Calculated properties

transition-state theory on r2SCAN+rVV10 (no better than guessing on published processes) predicts that the initial uptake of MoCl5 after the inhibitor butanal (100 Pa; a layer with a one-molecule gap in each cell wherever it stays) on clean Mo(110) compared with amorphous SiO2 with an OH density of 4.1 nm⁻² (10 Pa precursor partial pressure) (remark: this method missed its lab check on sticking probabilities; first steps on ideal surfaces, not a film's selectivity; one patch of a glass that a learned potential made; the slab has a lower form; this approach missed its lab check on selectivity; uptake on Mo(110) is rough; uptake on SiO2 may be too low) has a base-10 logarithm of the uptake rate on Mo(110) relative to SiO2 at 250 °C of 1.0 and a base-10 logarithm of the uptake rate on Mo(110) relative to SiO2 at 400 °C of 1.8.